YGaS₃ [Cmcm] was studied in DFT-HSE06, where its calculated lowest direct bandgap equals 1.98 eV and its calculated fundamental gap including spin–orbit effects equals 1.82 eV.